Simulation summary

tetragonal BaCu2O2(100)/cubic barium magnesium tungstate (111) heterostructure by r²SCAN+rVV10 with HSE06 band edges => valence band offset E_v(BaCu2O2) − E_v(Ba2MgWO6) 1.76 eV, conduction band offset E_c(BaCu2O2) − E_c(Ba2MgWO6) 0.0511 eV
rhombohedral CuRhO2(10-14)/cubic barium sulfide (100) heterostructure by r²SCAN+rVV10 with HSE06 band edges => valence band offset E_v(CuRhO2) − E_v(BaS) 0.396 eV, conduction band offset E_c(CuRhO2) − E_c(BaS) -0.378 eV
cubic argon(100)/cubic praseodymium nitride (100) interface by r²SCAN+rVV10 => interfacial work of separation 0.182 J/m², shortest interfacial contact distance 3.43 angstrom, interfacial dipole shift -0.612 eV
Pnma SrIn2O4(100) on P63/mmc WSe2(0001) by r²SCAN+rVV10 with HSE06 band edges => valence band offset E_v(SrIn2O4) − E_v(WSe2) -1.60 eV, conduction band offset E_c(SrIn2O4) − E_c(WSe2) 0.469 eV
MoCu2Se4 in bilayer form by r²SCAN+rVV10 => normal stiffness K_n 56.4 GPa/nm, shear-mode force constant per unit area 22.9 GPa/nm, interlayer gap between outermost atomic planes 2.57 angstrom
P6/mmm LaCu2(10-10) on P63mc MgTe(10-10) by r²SCAN+rVV10 with HSE06 band edges (remark: this method failed a lab check: a barrier's change between two metals on one substrate) => n-type SBH 1.23 eV, p-type SBH 1.89 eV
Fm-3m ErAs(100) on Fm-3m BaTe(100) by r²SCAN+rVV10 => shortest interfacial contact distance 3.26 angstrom, interfacial dipole shift 0.542 eV
R-3m BaGeF6(10-10) on P21 HfZrO4(001) [ferroelectric hafnia (100)] by r²SCAN+rVV10 with HSE06 band edges => valence band offset E_v(BaGeF6) − E_v(HfZrO4) -2.71 eV, conduction band offset E_c(BaGeF6) − E_c(HfZrO4) 0.130 eV
2D heterostructure platinum ditelluride/WTeSe by r²SCAN+rVV10 with HSE06 band edges (remark: this method failed a lab check: barrier for holes) => valence band offset E_v(WTeSe) − E_v(PtTe2) -0.799 eV
Pnma GdGaO3(001) on Pnma GeSe(001) by r²SCAN+rVV10 => interfacial work of separation 0.703 J/m², shortest interfacial contact distance 1.88 angstrom, interfacial dipole shift -0.0457 eV
hexagonal cadmium(10-11)/hexagonal Ru7B3(10-10) interface by r²SCAN+rVV10 => interfacial work of separation 2.92 J/m², shortest interfacial contact distance 2.47 angstrom, work function difference (Cd minus Ru7B3) -0.645 eV
c-BN(110)/tetragonal zinc phosphide (100) interface, coincidence cell 2 by r²SCAN+rVV10 => interfacial work of separation 0.666 J/m², shortest interfacial contact distance 2.02 angstrom, interfacial dipole shift 0.293 eV
cubic titanium nitride (100) on tetragonal potassium tetrachloropalladate(II) (001) by r²SCAN+rVV10 with HSE06 band edges (remark: this method failed a lab check: a barrier's change between two metals on one substrate) => n-type SBH 1.03 eV, p-type SBH 2.02 eV
bcc tantalum(110) on MoSi2-type OsAl2(001) by r²SCAN+rVV10 with HSE06 band edges (remark: this method failed a lab check: a barrier's change between two metals on one substrate) => n-type SBH 0.314 eV, p-type SBH 0.720 eV
Cmcm BaPd(010) on Fm-3m LaMg3(111) by r²SCAN+rVV10 => interfacial work of separation 1.18 J/m², shortest interfacial contact distance 2.64 angstrom, work function difference (BaPd minus LaMg3) -0.251 eV
cubic iridium(111)/cubic K2Pt(111) interface by r²SCAN+rVV10 => shortest interfacial contact distance 2.69 angstrom, interfacial dipole shift 4.18 eV
P-4m2 InGaP2(100) [zincblende (110)] on P-4m2 InGaAs2(100) [zincblende (110)] by r²SCAN+rVV10 with HSE06 band edges => valence band offset E_v(InGaP2) − E_v(InGaAs2) -0.546 eV, conduction band offset E_c(InGaP2) − E_c(InGaAs2) 0.675 eV
fcc gold(110)/hexagonal manganese telluride (0001) interface by r²SCAN+rVV10 => shortest interfacial contact distance 2.67 angstrom, interfacial dipole shift -0.254 eV
Sc2Zr2O7/4H-SiC heterojunction by r²SCAN with hybrid band edges (remark: a learned potential made the glass; this method failed a lab check: barrier for electrons) => conduction band offset (Sc2Zr2O7 relative to 4H-SiC) 0.575 eV
orthorhombic lanthanum scandate (001)/cubic indium phosphide (110) heterostructure by r²SCAN+rVV10 with HSE06 band edges => valence band offset E_v(LaScO3) − E_v(InP) -2.43 eV, conduction band offset E_c(LaScO3) − E_c(InP) 2.03 eV
hexagonal zirconium(10-11) on cubic ScNiSb(100) by r²SCAN+rVV10 with HSE06 band edges (remark: this method failed a lab check: a barrier's change between two metals on one substrate) => n-type SBH 0.187 eV, p-type SBH 0.173 eV
hafnium oxide (010) [Pbca]/cubic gallium phosphide (110) heterostructure by r²SCAN+rVV10 with HSE06 band edges => valence band offset E_v(HfO2) − E_v(GaP) -3.53 eV, conduction band offset E_c(HfO2) − E_c(GaP) 0.263 eV
ErAs on InP(110) by DFT-r2SCAN => interfacial energy γ -0.265 J/m²
monoclinic copper germanium sulfide (010)/tetragonal zirconia(100) heterostructure by r²SCAN+rVV10 with HSE06 band edges => valence band offset E_v(Cu2GeS3) − E_v(ZrO2) 3.91 eV, conduction band offset E_c(Cu2GeS3) − E_c(ZrO2) -0.553 eV